{"compound": "gaseous IrH(CO)3", "system": "name: tricarbonylhydridoiridium", "method": "ωB97M-V//ωB97X-D3(BJ)", "spin multiplicity of the ground state": 1}
{"compound": "NiAs-type nickel bismuthide", "space_group": "P6_3/mmc", "method": "LAK", "remark": "not checked against measurements", "product of bulk resistivity and electron mean free path for current along a, with constant mean free path [×10⁻¹⁶ Ω m²]": 8.77, "ρ₀λ product along c (constant mean free path approximation) [×10⁻¹⁶ Ω m²]": 10.3, "product of bulk resistivity and electron mean free path, averaged over current directions, with constant mean free path [×10⁻¹⁶ Ω m²]": 9.22}
{"compound": "amorphous mixed oxide of indium, gallium and zinc in the atomic proportions 2:1:1", "system": "O atom (bonded to 2 In and 2 Zn; 2.94 Å from the defect) at an O vacancy holding two H (charge +2; as one H on metal and a hydroxyl; the missing O was bonded to 2 In and 2 Zn; nearest metals Zn at 1.9 Å, In at 2.2 Å, In at 2.2 Å, Zn at 2.6 Å and Zn at 3.5 Å)", "method": "HSE06 on r²SCAN geometries", "remark": "such values missed their lab check; a learned potential made the glass", "¹⁷O quadrupolar coupling constant C_Q [MHz]": -2.36}
{"compound": "substitution of HS⁻ for H2O in aqueous [Fe(H2O)6]³⁺ to form [Fe(HS)(H2O)5]²⁺", "system": "ligand, in any protonation state: sulfide", "method": "ωB97M-V/C-PCM//B3LYP-D4 with no outer waters", "remark": "the same calculation in ωB97M-V/SMD missed its lab check", "decadic logarithm of the complexation constant at 25 °C": 25.0}
{"compound": "Ru(CH3C(CH)C(CH2)CH3) adsorbed on Ru/Si-terminated CsCl-type RuSi(110)", "method": "rev-vdW-DF2", "minimum bond length from adsorbed-species ruthenium to surface silicon [Å]": 2.36, "shortest bond between an Ru atom of the adsorbate and an Ru atom of the surface [Å]": 2.57, "minimum bond length from adsorbed-species carbon to surface ruthenium [Å]": 2.08, "maximum Ru-C bond length within the adsorbate [Å]": 2.22, "maximum C–C bond distance in the adsorbate [Å]": 1.51}
{"compound": "anatase TiO2 co-doped with 1 Dy and 1 Ta on Ti sites per 8 formula units", "system": "lowest arrangement found, stress-free", "method": "PBEsol", "remark": "the same calculation in r2SCAN+rVV10 missed its lab check; these methods wrongly put other TiO2 phases below rutile", "ΔE vs. rutile [meV per formula unit]": -69.7}
{"compound": "clean m-ZrO2(-111)", "system": "C atom (bonded to H, 2 C and Hf; one of 5 alike) of intact adsorbed HfCp(NMe2)3, coverage 0.75 per nm²", "method": "r²SCAN ΔSCF on r²SCAN+rVV10 geometries", "remark": "its lab check passed, but had no case like this", "C 1s binding energy (referenced to the vacuum level of the adsorbate-free surface, calibrated to one measured line) [eV]": 289.51}
{"compound": "aqueous cleavage of the Si-O bond of Si(OSiH3)(OH)2-OSiH3 (a cluster model of SiO2) by water (helped by NH4⁺)", "system": "3 further explicit waters, etchant at 1 mol/L, an alternative to the lowest path found, associative path", "method": "PBE0-D3(BJ)/SMD//B3LYP-D4", "remark": "this method missed its lab check", "ΔG‡(25 °C, largest rise from reactants or any earlier minimum) [kJ mol⁻¹]": 87.6}
{"compound": "tetragonal LaB2C2", "space_group": "P4/mbm", "system": "r2SCAN structure", "method": "PBEsol + Boltzmann transport with a constant mean free path", "remark": "the same calculation in r2SCAN missed its lab check", "weak-field ordinary Hall coefficient at 295 K with the magnetic field along the a axis [×10⁻¹⁰ m³/C]": -2.85, "low-field ordinary RH (295 K, H ∥ c) [×10⁻¹⁰ m³/C]": -3.12, "direction-averaged ordinary low-field Hall coefficient RH at 295 K (negative for electrons) [×10⁻¹⁰ m³/C]": -2.94}
{"compound": "splitting of adsorbed SiF3N(CH3)2 into adsorbed SiF2N(CH3)2 and one fluorine adatom on the silicon-terminated (10-11) plane of hexagonal MoSi2", "method": "RPBE//rev-vdW-DF2", "remark": "not checked against measurements", "reaction energy E_rxn, non-interacting separate adsorbates [eV]": -0.16}
{"compound": "initially clean bixbyite Y2O3(111) after adsorption of 6.2 HCl/nm²", "system": "1.94 nm² cell", "method": "r²SCAN+rVV10", "remark": "a rebuilt layer, which a real surface needn't reach", "back bonds broken per computational cell": 10}
{"compound": "180° domain wall parallel to (11-20) in Al0.833Yb0.167N (wurtzite, P6_3mc)", "system": "the armchair inversion boundary, one random arrangement of 240 sites", "method": "r²SCAN+rVV10", "remark": "not checked against measurements", "domain wall energy per unit area [mJ/m²]": 263, "average activation energy per unit wall area for moving a flat domain wall by one step [mJ/m²]": 251}
{"compound": "hydroxylated wurtzite ZnO(0001), with 5.6 bridging OH per nm²", "system": "surface O atom (bonded to 3 Zn, and to Ga of the adsorbate; level with the adsorbate-free surface's top heavy atom) beside the adsorbed product of the step O-H* + GaEt3 → O-GaEt2* + C2H6, coverage 0.92 per nm²", "method": "PBEsol ΔSCF on r²SCAN+rVV10 geometries", "remark": "its lab check passed, but had no case like this; the slab has an unscreened polarization field; the slab's own field lowers the top's lines by roughly 0.2 eV against the substrate's; the product may have lower forms", "O 1s binding energy (referenced to the vacuum level of the adsorbate-free surface, calibrated to one measured line) [eV]": 532.79, "O 1s CLS relative to the substrate component [eV]": -0.74}
{"compound": "monoclinic (P21/c) ZrO2 with Y on 12.5% of the cation sites and F on 6.25% of the anion sites", "system": "stress-free, one quasi-random Zr28Y4O60F4 cell", "method": "r²SCAN+rVV10", "average Bader charge of Y [e]": 2.26, "average Bader charge of Zr [e]": 2.68, "average Bader charge of O [e]": -1.35, "average Bader charge of F [e]": -0.81}
{"compound": "gaseous TaCl(OEt)", "system": "name: chloro(ethoxo)tantalum", "method": "CCSD(T)//ωB97X-D3(BJ)", "remark": "not checked against measurements; a ground state's spin is unsure", "vertical ionisation energy (VIE) [eV]": 7.36, "adiabatic ionisation potential (AIP) [eV]": 7.17, "vertical electron affinity (VEA) [eV]": 0.82, "adiabatic electron affinity (AEA) [eV]": 0.91, "anion VDE [eV]": 1.21}
{"compound": "Ru (0001), bare", "system": "reaction [C6H15O3Si]* + Hf(NEtMe)4 → NEtMe* + [C6H15O3Si]Hf(NEtMe)3* (Hf(NEtMe)4 = tetrakis(ethylmethylamido)hafnium) at a full inhibitor layer of trimethoxy(propyl)silane (bound by Si(nPr)(OMe)3 → SiC6H15O3* + ½ H2; 1.9 per nm²), 1.57 nm² cell", "method": "r²SCAN+rVV10", "Bader charge of the reacting Ru atom at the transition state [e]": 0.14, "Bader charge of the reacting O atom at the transition state [e]": -1.43, "Bader charge of the reacting Hf atom at the transition state [e]": 2.42, "Bader charge of the reacting N atom at the transition state [e]": -1.08}
{"compound": "CH3CCHCH* on Si-terminated PtSi(011) (setting with b < a < c)", "method": "r²SCAN+rVV10//rev-vdW-DF2", "remark": "the same calculation in rev-vdW-DF2 missed its lab check", "formation energy referenced to gas-phase CH4 and H2 [eV]": 3.58}
{"compound": "gaseous SiH2Cl2", "system": "10 Pa in 100 Pa of N2", "method": "unimolecular rate theory on CCSD(T)//PBE0-D3(BJ)", "remark": "the same calculation in ωB97M-V missed its lab check on main-group rates", "log10 of the summed rate of all one-step unimolecular decomposition pathways in s⁻¹ at 100 °C": -28.1, "log10 of the summed rate of all one-step unimolecular decomposition pathways in s⁻¹ at 200 °C": -19.3, "log10 of the summed rate of all one-step unimolecular decomposition pathways in s⁻¹ at 300 °C": -13.6, "log10 of the summed rate of all one-step unimolecular decomposition pathways in s⁻¹ at 400 °C": -9.7, "decomposition temperature at a total one-step unimolecular rate of 0.01 s⁻¹ [°C]": 770}
{"compound": "α-trisilicon tetranitride", "space_group": "P31c", "system": "point defect Fe_Si, on the 6c site with 4 N neighbours at a mean 1.74 Å", "method": "r2SCAN", "remark": "this charge state isn't settled", "iron Bader net charge at a total defect charge of +1 [e]": 1.62}
{"compound": "the reaction SiO* → O* + Si* on Si-terminated Mo3Si(110)", "method": "RPBE//rev-vdW-DF2", "remark": "not checked against measurements", "reaction energy E_rxn, non-interacting separate adsorbates [eV]": 0.25}
{"compound": "α-quartz SiO2(0001) with 9.7 geminal silanols per nm²", "system": "ordered monolayer of the aminosilane C14H16F17NSi (O-H* + R-SiMe2(NMe2) → O-SiMe2R* + HNMe2, R = 1H,1H,2H,2H-perfluorodecyl)", "method": "optB88-vdW on rev-vdW-DF2 geometries", "remark": "this kind of calculation missed its lab check", "most favourable monolayer density in terms of energy per molecule (of 1.95, 2.44 and 3.25) [molecules/nm²]": 1.95}
{"compound": "C at the Σ9 (111)/(-1-15)[1-10] asymmetric tilt grain boundary in fcc Cu", "system": "1.0 solute atoms per nm²", "method": "RPBE", "remark": "the same calculation in r2SCAN missed its lab check; a lower structure may exist", "segregation energy at the most stable site, relative to the most stable site in bulk Cu (negative = bound) [eV]": -0.48}
{"compound": "an interstitial O2 molecule in amorphous In-Ga-Zn oxide (In:Ga:Zn = 1:3:6)", "system": "charge -1, as a superoxide ion, with O bonded to Zn at 2.08 Å, Ga at 2.32 Å, and O bonded to Ga at 2.21 Å", "method": "r2SCAN", "remark": "a learned potential made the glass", "bond length d(O-O) [Å]": 1.321, "highest harmonic vibrational frequency of the defect atoms (host fixed) [cm^-1]": 1190, "mean QTAIM charge of those O atoms [e]": -0.41}
{"compound": "bond-breaking step that turns adsorbed CH3Cl into adsorbed CH3 plus chlorine adatom on N/Ti-terminated TiN(100)", "method": "harmonic transition-state theory on optB88-vdW//rev-vdW-DF2", "remark": "the same calculation in rev-vdW-DF2 missed its lab check on barriers; a structure isn't fully relaxed", "lg(k_fwd/s⁻¹) at 200 °C": 11.2, "lg(k_fwd/s⁻¹) at 300 °C": 11.7, "lg(k_fwd/s⁻¹) at 400 °C": 12.0, "log10(k_rev/s⁻¹) at 300 °C, per site at unit coverages": -2.8, "log10 of the reaction probability per gas-surface collision at 300 °C": 0.0}